DFT results

With DFT-r2SCAN, we obtain for Cl6ISe6W [P-1] a DOS within ~0.4 eV of E_F of 0.547 states/eV per atom. Calculations on a neutral Ba vacancy in BaCuBiAs [P4/nmm] (32-atom cell, from the pure elements) with DFT-r2SCAN yield a ΔE_f of 4.05 eV. With DFT-r2SCAN, we obtain for FeIr2Nb [P4/mmm] a DOS within ~0.4 eV of E_F of 0.675 states/eV per atom, a DOS spin polarization near E_F of -8.14 % and a maximum local spin moment of 2.429 μB. With HISS+SOC, we obtain for a (010)-oriented AgBiSe3Sr surface [P2_1/m] (4.2 Å slab) a calculated smallest direct gap of 2.390 eV. Calculations on a thin (010)-oriented layer of InNb2Ti2 (film thickness ~11 Å, plane indexed on the ordered lattice, Al replacing the outermost In atoms) with DFT-r2SCAN (remark: doubtful) yield a net magnetization of 0.08 μB/atom. Calculations on a (110)-oriented FeHf2PtSb2 surface [I-42d] (8.8 Å slab) with DFT-r2SCAN yield an E_surf of 1.75 J/m2. With DFT-PBEsol, we obtain for a chromium substitutional on molybdenum (Cr_{Mo}) in MoRhTaTi [F-43m] (1-in-8 replacement) a lattice constant a of 6.243 Å, a mean dopant-site bond length (CN = 8) of 2.676 Å and a lattice volume change on a per-atom basis of -0.705 %. Calculations on Ag6CsRbS4 [C2/m] with MACE-MPA-0 (machine-learned potential) yield a volume per atom of 31.6 Å3/atom. Calculations on neutral boron at an interstitial site (B_{i}) in Zr [Fm-3m] (27-atom cell, μ_i = μ_i(pure element)) with DFT-HSE06 (remark: doubtful: it includes the strain energy of another functional's geometry) yield a ΔE_f of -1.05 eV. With vdW-DF3-opt2, we obtain for CrB-type ScSi a DOS within ~0.2 eV of E_F of 0.539 states/eV per atom and a ⟨v_F⟩ of 4.159 10⁵ m/s. With rMS-RPBEl, we obtain for a (110)-oriented InNbZr2 surface [P4/mmm] (5.0 Å slab) a DOS within ~0.2 eV of E_F of 1.222 states/eV per atom. With DFT-PBEsol, we obtain for a (100)-oriented C5Hf2Zr3 surface [C2/m] (9.5 Å slab) a DOS within ~0.2 eV of E_F of 0.480 states/eV per atom. With rVV10, we obtain for neutral boron at an interstitial site (B_{i}) in C2Si2U3 [I4/mmm] (35-atom cell, μ_i = μ_i(pure element)) (remark: doubtful: it includes the strain energy of another functional's geometry) a ΔE_f of 1.35 eV. Calculations on a neutral La-on-In antisite in La3Rh2AgIn3 [P31m] (27-atom cell) with DFT-PBEsol yield a mean outward NN displacement Δr around the defect of 0.071 Å and a maximum atomic displacement in the host lattice of 0.252 Å. With PET-OMat-S (machine-learned potential), we obtain for B substituting for C (site 5 of 6) in HfTaNbC3 [P3m1] (1 in 24) an energy of substitution of 0.38 eV. Calculations on N3Y2Zr2 [P-1] with DFT-r2SCAN yield a lattice constant a of 3.401 Å, a unit-cell parameter b of 5.755 Å and a lattice parameter c of 5.981 Å. With HISS, we obtain for IrMn3RhSe8 [Cm] (remark: not the ground state) a volume per atom of 22.5 Å3/atom. Calculations on the (100) surface of LaTiO3 [C2/m] (13.1 Å film) with HISS+SOC yield a VBM depth below vacuum of 1.74 eV. Calculations on a thin (010)-oriented layer of Ga4PdPtSc2 (film thickness ~8 Å, plane indexed on the ordered lattice, Al replacing the outermost Ga atoms) with DFT-PBEsol yield an electron work function of 4.42 eV. Calculations on neutral nickel on the platinum site (Ni_{Pt}) in CoNi2Pt [I-4m2] (32-atom cell, μ_i = μ_i(pure element)) with DFT-r2SCAN yield a ΔE_f of 0.57 eV. Calculations on the (110) surface of Hf2Zr2NbN5 [I4mm] (6.7 Å film) with DFT-HSE06 (remark: doubtful) yield an electron work function of 2.11 eV. With DFT-HSE06, we obtain for a thin (100)-oriented layer of BaN2Zr (about 10 Å thick, with calcium in place of the outermost barium) a conduction band minimum below the vacuum level of 1.51 eV. With DFT-HSE06, we obtain for a zirconium substitutional on copper (Zr_{Cu}) in stannite Cu2HgSe4Sn (Zr doping level: 10%) (remark: doubtful) a calculated maximum gap around the Fermi energy of 0.321 eV and a calculated energy gap between occupied and unoccupied states of 0.000 eV. In experiments on undoped Cu2HgSe4Sn (stannite, I-42m), the band gap is 0.17 eV (300 K, direct). Calculations on CrGe2O8V [Imm2] with DFT-HSE06 yield a formation energy per atom of -1.95 eV atom⁻¹.